Formula & Space group & System & Method & Remark & Result \\
\hline
non-crystalline In-Ga oxide of metal composition In:Ga = 1:5 & - & O atom (bonded to 3 Ga; 1.94 Å from the defect) at an O vacancy with one H 4.1 Å away (charge +1; as H on metal; the missing O was bonded to 3 Ga; the metals nearest to the vacant site are Ga at 2.2 Å, Ga at 2.6 Å, Ga at 2.9 Å, Ga at 3.1 Å and Ga at 3.1 Å) & LAK on r²SCAN geometries & such values missed their lab check; a learned potential made the glass & ¹⁷O quadrupole coupling constant (C_Q) 5.14 MHz \\
α-Ga2O3 & R-3c & B on Ga's site, charge +4, B relaxed off the site & HSE06 & rough, as an atom is too loosely held to be harmonic & k_stretch(B–O) for the O closest to B among those adjacent to it or to its initial site 21.2 eV/Å²; spring constant for stretching between boron and the 2nd closest oxygen atom adjacent to it or to its initial position 13.7 eV/Å²; radial force constant for the 3rd shortest B–O contact (counting O atoms neighbouring B or its unrelaxed site) 12.2 eV/Å²; B–O stretching force constant for the 4th nearest O among the neighbors of B and of its initial site 1.2 eV/Å²; k_stretch(B–Ga) for the Ga closest to B among those adjacent to it or to its initial site 6.8 eV/Å²; k_stretch(B–O) for the 5th–6th closest O to B among those adjacent to it or to its initial site 1.3 eV/Å² \\
non-crystalline In-Zn oxide of metal composition In:Zn = 1:2 & - & O atom (bonded to 1 In and 3 Zn at 1.96 to 2.20 Å), no defects, quench #4 & r2SCAN & such values missed their lab check; a learned potential made the glass & ¹⁷O quadrupole coupling constant (C_Q) -2.33 MHz; EFG asymmetry parameter η 0.53 \\
amorphous In-Ga-Zn-O (In:Ga:Zn = 3:2:1) & - & Zn atom (bonded to 5 O; 3.49 Å from the defect) at an O vacancy (charge 0; the missing O was bonded to 3 In and 1 Zn; nearest metals In at 1.9 Å, Zn at 1.9 Å, In at 2.1 Å, In at 3.2 Å and Zn at 3.5 Å) & LAK on r²SCAN geometries & such values missed their lab check; a learned potential made the glass; it may ionize in a larger cell & electric quadrupole interaction constant C_Q(⁶⁷Zn) 15.5 MHz \\
adsorbed AlI3 on the Al-terminated ZrAl3(110) slab in the D0₂₃ structure & - & - & rev-vdW-DF2 & some starts fell apart, so it may be short-lived & d_min(Al–Zr), adsorbate Al to surface Zr 2.80 Å; shortest adsorbate-surface Al-Al bond length 2.92 Å; d_min(I–Al), adsorbate I to surface Al 2.79 Å; max. Al-I bond length (adsorbate) 2.79 Å \\
orthorhombic Sb2Se3 & - & interstitial Zn atom & HSE06 & - & closest zinc–selenium distance, charge state +2 2.42 Å; closest zinc–selenium distance, charge state 0 2.45 Å \\
capacitor at V = 0 (film: wurtzite Al0.86B0.14N (0001), both electrodes: VN (111) with V termination) & - & single-domain film of 8 cation layers, zigzag-chain ordering of the minority cation, NaCl-type VN coherently strained to the film & RPBE on r²SCAN+rVV10 geometries & not checked against measurements; an interface reacted; sensitive to spin & Ez in the film (+z along the out-of-plane polarization) 1.4 MV/cm \\
hydroxylated rutile SnO2(110), with 4.7 terminal OH and 4.7 bridging OH per nm² & - & ordered monolayer of the silanetriol C6H8O3Si (O-H* + R-Si(OH)3 → O-Si(OH)2R* + H2O, R = phenyl) & BEEF-vdW on rev-vdW-DF2 geometries & this kind of calculation missed its lab check; sensitive to the slab's thickness; the silanes aren't cross-linked; at one density or more, includes a rearrangement of the surface & molecular surface concentration (3.11 or 4.66, whichever has the lower energy per molecule) 3.11 molecules/nm² \\